## ordered MoS$_{1.75}$Se$_{0.25}$ [Cm], uniaxial strain ε = +1% along [010]
GFN1-xTB (tight binding) results
remark: doubtful: it relaxed to a cell whose proportions differ from the given one's by over 8%
strain energy E$_s$: 0.744 meV per atom
tension-positive uniaxial stress: 1.290 GPa

## BaPbZr$_2$O$_6$ [Cm], (100) plane strained biaxially by -2.25%
SevenNet-l3i5 (machine-learned potential) results
strain energy E$_s$: 12.67 meV per atom
direction-averaged in-plane stress σ$_{ip}$ (positive for tension): -6.077 GPa